Computed values

Calculations on Ni3RuSi4 (space group #6) with r2SCAN yield an average interband contribution to Im(ε) in the 800–2500 nm range of 19. Calculations on AgHgTeI (space group #160) with r²SCAN+rVV10 shifted to the HSE06 gap yield a zero-frequency electronic refractive index of 2.97, an electronic dielectric constant of 8.80, a n at 589 nm of 2.72, a long-wavelength birefringence of 0.573, a birefringence at a wavelength of 589 nm of 0.017 and a lowest photon energy with direct absorption coefficient α_dir ≥ 1 μm⁻¹ of 0.69 eV. With r2SCAN, we obtain for Ru2PdGa3 (space group #123) a mean Bader charge on ruthenium atoms of -0.61 e, a mean Bader charge on palladium atoms of -0.52 e and a mean Bader charge on gallium atoms of 0.58 e. Calculations on Sn(SeO3)2 (space group #205) with r²SCAN shifted to the HSE06 gap yield a lowest photon energy with direct absorption coefficient α_dir ≥ 10 μm⁻¹ of 6.09 eV, an α at 589 nm (direct transitions only) of 0.00 per μm and a theoretical maximum power conversion efficiency of a 0.5 μm thick solar cell from direct absorption of 0.0 %.